First-principles data

transition-state theory on ωB97M-V//r2SCAN+rVV10 predicts that the reaction O-H* + Ru(C6H6)(chd) → O-Ru(C6H6)(chd·H)* (Ru(C6H6)(chd) = (benzene)(1,3-cyclohexadiene)ruthenium) on amorphous SiO2 with 4.1 OH per 100 Å² of surface (1.45 nm² slab cell, gas phase at 10 Pa) (remark: r2SCAN+rVV10 missed its lab check on sticking probabilities; a lower path may exist; one patch of a glass that a learned potential made; the slab has a lower form) has an Arrhenius activation energy at 250 °C, relative to the adsorbed state of 0.72 eV, a log10 of the rate constant from the adsorbed state in s⁻¹ at 250 °C of 5.6, a common logarithm of the rate coefficient for the reverse process (per second) at 250 °C of 3.8 and a log10 of the site-normalised forward rate (s⁻¹) at 250 °C, reverse step neglected of 1.7.

transition-state theory on r2SCAN+rVV10 predicts that the reaction [C4H10O3Si]H* + Ru(EtCp)2 → [C4H10O3Si]Ru(EtCp)* + EtCpH (Ru(EtCp)2 = bis(ethylcyclopentadienyl)ruthenium) at a full inhibitor layer of butyltrihydroxysilane (bound by Si(nBu)(OH)3 + NH2* → SiC4H11O3* + NH3; 3.4 per nm²) on a-Si3N4 with 4.3 NH2/nm² and 4.3 NH/nm² (1.16 nm² slab cell, gas phase at 10 Pa) (remark: not checked against measurements; its edge-sharing tetrahedra may be unusually reactive; one patch of a glass that a learned potential made; the slab has a lower form; with estimated vibrations) has an Arrhenius activation energy at 250 °C, relative to the adsorbed state of 2.98 eV, a log10(ν / s⁻¹) of the reaction out of the adsorbed state at 250 °C of 12.9, a log10 of the rate constant from the adsorbed state in s⁻¹ at 250 °C of -15.7, a common logarithm of the rate coefficient for the reverse process (per second) at 250 °C of 6.6, an Ea for desorption of the gaseous product (Arrhenius, 250 °C) of 0.85 eV and a log10 A (s⁻¹) for desorption of the gaseous product at 250 °C of 15.9.